CaAl3 (No. 166), (11-20) surface plane / r²SCAN / surface energy 0.93 J m-2
ordered Hf0.25Zr0.75N (No. 156), (10-10) surface plane / r²SCAN / surface energy 2.01 J m-2
VF2 (Pbcn), (111) surface / r²SCAN / surface energy 0.88 J m-2
Pd3GeO8 (No. 166), (01-15) surface plane / r²SCAN (remark: may be polar) / surface energy 1.50 J m-2
PbZrO3 (No. 160), (11-20) surface plane / r²SCAN / surface energy 1.21 J m-2
Ag2GaVO2(AsO4)2 (No. 33), (100) surface plane / r2SCAN+rVV10 / surface energy 0.67 J m-2
ordered In0.25Ga0.25Al0.5Sb (No. 82), (101) surface plane / r2SCAN+rVV10 / surface energy 0.82 J m-2
Zr4O5N2 (No. 108), (211) surface plane / r²SCAN / surface energy 1.74 J m-2